HgLi2AcBi2 (space group P-3m1, trigonal)
functional: r²SCAN
density: 8.701 g/cm³
average nearest-neighbor distance: 3.063 angstrom
a: 4.911 angstrom
c: 7.854 angstrom
avg. NN distance at the Hg site (12 neighbors): 3.233 angstrom